Simulation summary

According to r²SCAN+rVV10, Br6 In2 Th1 [C2/c, no. 15] has a dE_g/dP of -67.0 meV/GPa, a computed ∂Eg/∂(ln V) of 1.40 eV and an incompressibility K of 20.9 GPa. At the r2SCAN level, cubic tungstic oxide shows a dE_g/dP of 6.8 meV/GPa, a computed ∂Eg/∂(ln V) of -1.73 eV, a computed logarithmic volume derivative of the minimum direct bandgap of -2.15 eV and an incompressibility K of 256 GPa. Experiment gives WO3 (P21/c) a bulk modulus of 27 GPa. At the r2SCAN level, Ag1 Ba1 F5 [P-1, no. 2] shows a dE_g/dP of -30.4 meV/GPa, a computed ∂Eg/∂(ln V) of 1.00 eV, a computed logarithmic volume derivative of the minimum direct bandgap of 1.00 eV and an incompressibility K of 33.0 GPa. According to r²SCAN+U, Ni1 O6 Sr2 Ti1 [Fm-3m, no. 225] has a dE_g/dP of 18.8 meV/GPa, a computed ∂Eg/∂(ln V) of -3.48 eV, a computed logarithmic volume derivative of the minimum direct bandgap of -3.48 eV and an incompressibility K of 185 GPa. According to r2SCAN, Ga2 Mo1 O10 Se2 [Pnma, no. 62] has a dE_g/dP of 18.6 meV/GPa, a computed ∂Eg/∂(ln V) of -0.80 eV, a computed logarithmic volume derivative of the minimum direct bandgap of -0.64 eV and an incompressibility K of 42.8 GPa. At the r2SCAN level, CdC7H2O6·3H2O [P1, no. 1] shows a dE_g/dP of -65.2 meV/GPa, a computed ∂Eg/∂(ln V) of 1.31 eV, a computed logarithmic volume derivative of the minimum direct bandgap of 1.22 eV and an incompressibility K of 20.0 GPa. According to r2SCAN, Ba1 Ni1 S4 Sc2 [Cmcm, no. 63] has a dE_g/dP of -23.5 meV/GPa, a computed ∂Eg/∂(ln V) of 1.93 eV, a computed logarithmic volume derivative of the minimum direct bandgap of 1.04 eV and an incompressibility K of 82.2 GPa. At the r²SCAN+rVV10 level, lithium tartrate [Cc, no. 9] shows a dE_g/dP of -87.7 meV/GPa, a computed ∂Eg/∂(ln V) of 2.56 eV, a computed logarithmic volume derivative of the minimum direct bandgap of 1.72 eV and an incompressibility K of 29.2 GPa. At the r²SCAN+rVV10 level, C8H18ClLiN2O4 [Fdd2, no. 43] shows a dE_g/dP of 70.1 meV/GPa, a computed ∂Eg/∂(ln V) of -0.96 eV, a computed logarithmic volume derivative of the minimum direct bandgap of -0.93 eV and an incompressibility K of 13.7 GPa. According to r2SCAN, F1 Nb2 O7 Ta1 [Cmmm, no. 65] has a dE_g/dP of 12.7 meV/GPa, a computed ∂Eg/∂(ln V) of -3.06 eV, a computed logarithmic volume derivative of the minimum direct bandgap of -3.63 eV and an incompressibility K of 241 GPa. According to r2SCAN, Al1 Bi1 Cu2 S4 [I-42m, no. 121] has a dE_g/dP of -7.1 meV/GPa, a computed ∂Eg/∂(ln V) of 0.52 eV, a computed logarithmic volume derivative of the minimum direct bandgap of 0.94 eV and an incompressibility K of 72.7 GPa. At the r2SCAN level, monoclinic Bi2Te2O5(TeO3)2 shows a dE_g/dP of 6.0 meV/GPa, a computed ∂Eg/∂(ln V) of -0.24 eV, a computed logarithmic volume derivative of the minimum direct bandgap of 0.22 eV and an incompressibility K of 39.9 GPa. According to r2SCAN, N2 O5 Zr4 [I4cm, no. 108] has a dE_g/dP of 3.3 meV/GPa, a computed ∂Eg/∂(ln V) of -0.76 eV, a computed logarithmic volume derivative of the minimum direct bandgap of -0.78 eV and an incompressibility K of 228 GPa. At the r2SCAN level, Mg1 Mn1 S4 Zr1 [Imma, no. 74] shows a dE_g/dP of -48.3 meV/GPa, a computed ∂Eg/∂(ln V) of 3.36 eV, a computed logarithmic volume derivative of the minimum direct bandgap of 3.36 eV, a normalized volume derivative of the magnetic moment, (V/M)(dM/dV) of 0.16 and an incompressibility K of 69.7 GPa. At the r²SCAN+rVV10 level, C4H14Na2O9S4 [Pc, no. 7] shows a dE_g/dP of -43.5 meV/GPa, a computed ∂Eg/∂(ln V) of 0.90 eV, a computed logarithmic volume derivative of the minimum direct bandgap of 0.88 eV and an incompressibility K of 20.8 GPa. According to r²SCAN+rVV10, ordered BaTe0.8S0.2 [Immm, no. 71] has a dE_g/dP of -58.6 meV/GPa, a computed ∂Eg/∂(ln V) of 2.00 eV, a computed logarithmic volume derivative of the minimum direct bandgap of 2.08 eV and an incompressibility K of 34.2 GPa. According to r²SCAN+rVV10, Ba2(CN2)BrCl [Cm] has a dE_g/dP of 90.7 meV/GPa, a computed ∂Eg/∂(ln V) of -3.40 eV and an incompressibility K of 37.5 GPa. At the r²SCAN+rVV10 level, C14H12MnN2O4S [P-1, no. 2] shows a dE_g/dP of -31.4 meV/GPa, a computed ∂Eg/∂(ln V) of 0.52 eV, a computed logarithmic volume derivative of the minimum direct bandgap of 0.51 eV, a normalized volume derivative of the magnetic moment, (V/M)(dM/dV) of 0.02 and an incompressibility K of 16.6 GPa. At the r2SCAN level, La1 O6 Sb1 Ti1 [P-31c, no. 163] shows a dE_g/dP of 19.2 meV/GPa, a computed ∂Eg/∂(ln V) of -2.68 eV, a computed logarithmic volume derivative of the minimum direct bandgap of -3.34 eV and an incompressibility K of 140 GPa. According to r²SCAN+rVV10, Cl6 Li1 Pa1 [C2/m, no. 12] has a dE_g/dP of 4.5 meV/GPa, a computed ∂Eg/∂(ln V) of -0.07 eV, a computed logarithmic volume derivative of the minimum direct bandgap of -0.11 eV and an incompressibility K of 14.7 GPa. At the r2SCAN level, Ga1 Gd3 O6 [Cmc21, no. 36] shows a dE_g/dP of 16.0 meV/GPa, a computed ∂Eg/∂(ln V) of -2.30 eV, a computed logarithmic volume derivative of the minimum direct bandgap of -1.96 eV, a normalized volume derivative of the magnetic moment, (V/M)(dM/dV) of 0.02 and an incompressibility K of 144 GPa. At the r2SCAN level, Cs2Li3GaO4 [Ibam] shows a dE_g/dP of 109 meV/GPa, a computed ∂Eg/∂(ln V) of -5.49 eV, a computed logarithmic volume derivative of the minimum direct bandgap of -4.70 eV and an incompressibility K of 50.6 GPa. At the r2SCAN level, Cs2Ga2O(BO3)2 [P21/c] shows a dE_g/dP of 125 meV/GPa, a computed ∂Eg/∂(ln V) of -4.31 eV, a computed logarithmic volume derivative of the minimum direct bandgap of -4.31 eV and an incompressibility K of 34.5 GPa. According to r2SCAN, Ag2 Al1 F5 [Immm, no. 71] has a dE_g/dP of -11.8 meV/GPa, a computed ∂Eg/∂(ln V) of 0.83 eV, a computed logarithmic volume derivative of the minimum direct bandgap of 0.69 eV and an incompressibility K of 70.0 GPa.